Calculated properties

[r²SCAN] HoB12 (Fm-3m), (100) surface, ending in 4 B over 4 B: work function = 5.13 eV; vs measured: HoB12 (phase not stated): work function = 4.43 eV (compact sample, effective value at 1900 K, thermionic emission)
[r²SCAN] Pt8Al21 (I4_1/a, #88), (100) slab, Al termination above Al and Pt2Al3: work function = 4.45 eV
[r²SCAN] Ba4Cu3Ge20 (Pm-3n, #223), (110) slab, Ge termination above 2 Ge: work function = 4.48 eV
[r²SCAN] MnPd7 (Cmmm), (010) surface, ending in 2 Pd over 2 Pd and MnPd: work function = 4.69 eV
[r²SCAN] CoPd2Se2 (Ibam, #72), (110) slab, a half layer of Pd termination above Se: work function = 4.73 eV
[r²SCAN] Ru2Zn3Sn2 (Pnma, #62), (100) slab, RuZn termination above Zn: work function = 4.60 eV
[r²SCAN] BaSrAg2 (Amm2, #38), (011) slab, a half layer of Sr termination above Ag: work function = 2.75 eV
[r²SCAN] Fe6Ga2B (P-62m, #189), (11-20) slab, Fe termination above 2 Fe and Ga2B: work function = 4.54 eV